1. Al2ZrO5 (space group Cmcm), +3% biaxial strain in the (001) plane, other dimensions held: LAK conduction-band effective mass 1.36 m0
2. Pb2SnTi3O9 (space group P4/mmm): LDA (remark: doubtful) conduction-band effective mass 0.59 m0
3. CaH2O2, sheet: PBEsol+U conduction-band effective mass 0.74 m0
4. GeSi$_{2}$O$_{6}$ (space group C222): GLLB-SC conduction-band effective mass 0.61 m0